Computed values

PET-OMAD-S (machine-learned potential) gives InGa$_{5}$P$_{3}$As$_{3}$ (Cm, No. 8) a heat of formation of -0.31 eV/atom.